| Crystal | System | Method | Remark | Arrhenius activation energy of the reaction from the adsorbed state at 250 °C [eV] | log10 of the rate constant from the adsorbed state in s⁻¹ at 250 °C | log10 of the reverse rate constant in s⁻¹ at 250 °C | Base-10 logarithm of the reactive sticking coefficient, 250 °C |
|---|---|---|---|---|---|---|---|
| clean (0001) facet of Ru | reaction Hf(OtBu)4 → C16H35HfO4* + H* (by C-H scission; Hf(OtBu)4 = tetrakis(tert-butoxo)hafnium) at a full inhibitor layer of pyridine (bound by pyridine → pyridine*; 2.5 per nm²), surface cell area 1.57 nm², p = 10 Pa | transition-state theory on optB88-vdW//r2SCAN+rVV10 | not checked against measurements; the inhibitors move aside, over an unknown barrier; with estimated vibrations | 1.94 | -7.3 | 6.5 | -15.7 |